According to rev-vdW-DF2, an ordered monolayer of the thiol C18H38S (R-SH → RS* + ½ H2, R = octadecyl) on bare Cu(100) (5.26 molecules per nm², 2 per cell) (remark: not checked against measurements) has a bare-surface work function Φ0 of 4.83 eV.